First-principles data

Compound	Space group	Functional	Volume per atom [Å^3/atom]
trigonal Sc2Ge2Se5	P-3m1, #164	rev-vdW-DF2	23